First-principles data

When a neutral Tl vacancy in TlO3Cl [R3m] (35-atom cell) is calculated with r2SCAN, the mean radial displacement of the defect's first coordination shell (positive outward) is 0.268 angstrom and the max. displacement of host atoms is 0.520 angstrom.

We ran PBEsol on neutral Va_Fe (14-fold site) in Fe₈Zn [I4/mmm] (periodic cell with 27 atoms) and found that its mean radial displacement of the defect's first coordination shell (positive outward) is -0.029 angstrom and its max. displacement of host atoms is 0.124 angstrom.

When neutral Ti_Nb (next to 4 Cu, 8 Nb and 2 Ti) in TiNb₂Cu [P4mm] (periodic cell with 32 atoms) is calculated with r2SCAN, the mean radial displacement of the defect's first coordination shell (positive outward) is -0.015 angstrom and the max. displacement of host atoms is 0.037 angstrom.

When neutral Va_Al in In₅Al [Cmmm] (periodic cell with 36 atoms) is calculated with r2SCAN, the mean radial displacement of the defect's first coordination shell (positive outward) is 0.071 angstrom and the max. displacement of host atoms is 0.765 angstrom.